{"compound": "RhRu", "space_group": "#164", "system": "Pt-on-Rh substitution (next to 12 Rh), 25% Pt", "method": "rSCAN", "DOS near E_F (about ±0.4 eV) [states/eV per atom]": 1.185}
{"compound": "L12 Ni3Fe", "space_group": "Pm-3m", "system": "Zr substituting for Fe, 1 in 8", "method": "r2SCAN+rVV10", "DOS near E_F (about ±0.4 eV) [states/eV per atom]": 0.568, "degree of spin polarisation around E_F [%]": -54.10, "net μ_spin per cell [Bohr magnetons]": 37.63, "max. atomic spin moment m_s [Bohr magnetons]": 3.286}